Computed values

We ran r2SCAN+D3(BJ) on a sheet of Hf2VS6 (R-3) (2 layers) and found that its net magnetic moment is 0.11 μB per atom.

We ran DFT (r2SCAN) on the (110) surface plane of wolframite-type FeMoO4 (slab thickness = 7.1 Å) (remark: doubtful) and found that its net magnetic moment is 0.66 μB per atom.

We ran DFT (PBEsol) on a (100)-cut slab of TiCo4Ge6 (approximately 9 Å thick, indexed in the unit cell of the ordered structure) and found that its net magnetic moment is 0.10 μB per atom.

We ran hybrid DFT (HSE06) on a two-dimensional structure of InSnCrF6 (#143) (1-layer) and found that its net magnetic moment is 0.33 μB per atom.

We ran DFT (r2SCAN) on the (11-20) surface plane of Nb3CrAl2C2 (#156) (slab thickness = 7.6 Å) and found that its net magnetic moment is 0.30 μB per atom.

When the (100) surface plane of TaCoNi (#107) (slab thickness = 7.8 Å) is calculated with DFT (r2SCAN), the net magnetic moment is 0.19 μB per atom.

We ran DFT (PBEsol) on the (100) surface plane of CaIrCoSi2 (#119) (slab thickness = 4.0 Å) and found that its net magnetic moment is 0.10 μB per atom.

When Eu2RuH6 (#225) is calculated with hybrid DFT (HSE06), the net magnetic moment is 1.56 μB per atom.

When the (10-11) surface plane of Ti6Ni7 (#166) (slab thickness = 8.1 Å) is calculated with DFT (r2SCAN), the net magnetic moment is 0.23 μB per atom.

We ran DFT (r2SCAN) on the (111) surface of Ti6Ga2C (Fm-3m) (14.0 Å film) (remark: doubtful) and found that its net magnetic moment is 0.46 μB per atom.

When Ti4Ir2Co4NiPtAl4 (#121) is calculated with N12, the net magnetic moment is 0.18 μB per atom.

When the (100) surface of Fe7Co (I4/mmm) (5.9 Å film) is calculated with hybrid DFT (HSE06), the net magnetic moment is 2.83 μB per atom.

We ran DFT (PBEsol) on the (110) surface plane of WMn2Al (#225) (slab thickness = 6.2 Å) and found that its net magnetic moment is 0.63 μB per atom.

We ran hybrid DFT (HSE06) on CaCo2Sb2 (#139) and found that its net magnetic moment is 0.63 μB per atom.

We ran hybrid DFT (HSE06) on the (111) surface of Mn3Pt (Pm-3m) (4.1 Å film) and found that its net magnetic moment is 3.06 μB per atom.

When the (100) surface of MnAg3S4 (I-42m) (8.4 Å film) is calculated with DFT (LDA), the net magnetic moment is 0.25 μB per atom.

When the (100) surface plane of Co7Cu (#44) (slab thickness = 3.7 Å) is calculated with DFT (r2SCAN), the net magnetic moment is 1.70 μB per atom.

We ran DFT (r2SCAN) on CoSi (#166) and found that its net magnetic moment is 0.45 μB per atom.

When a (110)-cut slab of LaPtAs (about 7 Å thick, orientation given in the ordered crystal's axes, with gadolinium in place of the outermost lanthanum) is calculated with DFT (PBEsol), the net magnetic moment is 0.94 μB per atom.

When the (001) surface plane of FeCo4Ni7 (#2) (slab thickness = 6.0 Å) is calculated with r2SCAN+rVV10, the net magnetic moment is 1.30 μB per atom.

When Co5Pd2 (#12) is calculated with DFT (LDA), the net magnetic moment is 1.28 μB per atom.

When the (11-20) surface plane of Mg2NiO3 (#164) (slab thickness = 8.9 Å) is calculated with PBEsol+U, the net magnetic moment is 0.33 μB per atom.

We ran hybrid DFT (HSE06) on Sr3FeSn2O9 (P-3m1) and found that its net magnetic moment is 0.27 μB per atom.

When HfZr3VN5 (I4mm) is calculated with DFT (r2SCAN) (remark: not the ground state), the net magnetic moment is 0.23 μB per atom.